When a Zn atom (bonded to 3 O; 2.89 Å from the defect) at interstitial H (charge +1; as a hydroxyl; nearest metals Zn at 2.6 Å, In at 2.6 Å, In at 2.7 Å, Zn at 2.9 Å and Zn at 3.1 Å) in low-density non-crystalline InGaZnO4 (mass density 5.24 g/cm³) is calculated with HSE06 on r2SCAN geometries (remark: such values missed their lab check; a learned potential made the glass), the quadrupole coupling C_Q of ⁶⁷Zn is 51.1 MHz. When the reaction O-H* + HfCl4 → O-HfCl3* + HCl at a full inhibitor layer of (dimethylamino)trimethylsilane (bound by SiMe3(NMe2) + H* → SiC3H9* + C2H7N; 2.8 per nm²) on a-SiO2 with a surface OH coverage of 4.1 per nm² (1.45 nm² supercell, gas pressure 10 Pa) is calculated with transition-state theory on rev-vdW-DF2//r2SCAN+rVV10 (remark: not checked against measurements; one patch of a glass that a learned potential made; the slab has a lower form; with estimated vibrations), the log10 of the net rate per site in s⁻¹, ignoring competing reactions (150 °C) is -12.3, the log10 of the net rate per site in s⁻¹, ignoring competing reactions (250 °C) is -10.2 and the log10 of the net rate per site in s⁻¹, ignoring competing reactions (350 °C) is -8.7.